Computed values

formula & symmetry & system & theory & calculated smallest valence-to-conduction band gap at the same k-point [eV] \\
\hline
AgTl3Te2 & P21/c & (010) surface, 11.1 Å film & PBEsol & 0.864 \\